H-terminated Si(111) (one H per surface Si) after addition of 5.2 HCl per nm², recoil ejection of SiCl3 from the surface, kick along the outward normal to the group SiCl3 as a whole, which has 1 Si-Si bond to the surface and whose Si lies 1.72 Å below the highest atom, 1.15 nm² cell at 0 K; r²SCAN+rVV10 on r²SCAN geometries (remark: the same calculation in r2SCAN missed its lab check on differences between elements' cohesive energies); energy to remove a neutral SiCl<sub>3</sub> fragment to infinity without any relaxation: 3.39 eV
bimolecular gas-phase addition step HCl + WOCl<sub>4</sub> → W(OH)Cl<sub>5</sub>; PBE0-D3(BJ)//ωB97X-D3(BJ) (remark: not checked against measurements); ΔH<sub>rxn</sub> at 298 K: 24.4 kJ/mol
gaseous BMe3(AsH3)⁻, doublet, in loosely held pieces, anion of: (arsine)trimethylboron; ωB97X-D3(BJ); zero-point energy correction: 3.685 eV
sinoite (disilicon dinitride oxide), complex of a vacancy on the N sublattice and an O antisite on the N site, charge +1, spin 1/2, about C1 symmetry, nucleus: Si with 1 O at 1.63 Å and 1 N at 1.74 Å, 2.56 Å from the atom with the most spin; HSE06 (remark: this charge is never the stable one; the isotropic part lacks core polarization); ²⁹Si A-tensor principal component of least magnitude: -5.24 MHz; ²⁹Si hyperfine parameter A<sub>2</sub> (principal values ordered by magnitude): 74.3 MHz; silicon-29 hyperfine interaction along the principal axis of strongest coupling: 79.3 MHz
Al(CH<sub>3</sub>CH(CH<sub>2</sub>)CH<sub>3</sub>)2Br* → Al(CH<sub>3</sub>CH(CH<sub>2</sub>)CH<sub>3</sub>)2* + Br* on the Al-terminated Al<sub>3</sub>Ta(110) surface; r²SCAN+rVV10//rev-vdW-DF2 (remark: the same calculation in rev-vdW-DF2 missed its lab check; the top lies below the separated reactants or products); forward barrier E<sub>a</sub>,fwd, referenced to the adsorbed reactant: 0.33 eV; saddle-point energy with respect to the gaseous reactant: -1.55 eV
niobium (Im-3m), isolated 1.16 nm thick (100) slab, 7 atomic layers, 300 K, current along [011]; PBEsol + non-self-consistent spin-orbit coupling on rescaled r²SCAN geometries (remark: not checked against measurements); ballistic conductance per unit width at E − E<sub>F</sub> = -0.2 eV: 17.8 G₀/nm; ballistic conductance per unit width at E − E<sub>F</sub> = -0.1 eV: 18.5 G₀/nm; ballistic conductance per unit width at E − E<sub>F</sub> = +0.1 eV: 14.1 G₀/nm; ballistic conductance per unit width at E − E<sub>F</sub> = +0.2 eV: 13.6 G₀/nm
the reaction Mo((CH3)3CN)2* → Mo((CH3)3CN)* + (CH3)3CN* on Mo(110); harmonic transition-state theory on r²SCAN+rVV10//rev-vdW-DF2 (remark: the same calculation in rev-vdW-DF2 missed its lab check on barriers; a ligand is bound by another atom than usual; the saddle is mainly another motion than the bond's breaking); log10 of the forward rate constant in s⁻¹ at 200 °C: 7.7; log10 of the forward rate constant in s⁻¹ at 300 °C: 8.7; log10 of the forward rate constant in s⁻¹ at 400 °C: 9.4
formation of Hhfac* and NH<sub>2</sub>* from hfac* and NH<sub>3</sub>* on Rh(211), Hhfac: hexafluoroacetylacetone (enol), hfac: hexafluoroacetylacetonate; rev-vdW-DF2; nitrogen-hydrogen distance in the activated complex (bond being broken): 1.43 Å; forming O-H bond distance at the TS: 1.16 Å; abs(ν<sub>imag</sub>) at the TS, rigid slab: 976 cm^-1; Bader charge on the adsorbate in the transition state (net): -1.08 e; ZPE correction to the forward barrier: -0.14 eV